Computed values

[DFT-PBEsol] tetragonal Sr-Ni-Ga compound SrNi2Ga2 (I4/mmm): calculated band gap = 0.00 eV
[DFT-r2SCAN] CuGa4AlTe8 (P-42m), +3% uniaxial strain along [001], other dimensions held: threshold energy for strong absorption (10 per micrometer) = 1.851 eV, reflectance at 589 nm = 32.80 %, refractive index at 589 nm = 3.512, extinction coefficient at 589 nm = 0.740, refractive index at 193 nm = 1.538, extinction coefficient at 193 nm = 2.217